Q: What does PBEsol give for Ga<sub>2</sub>InN<sub>3</sub> in P3m1, trigonal?
A: The mean atomic volume is 12.7 Å³/atom.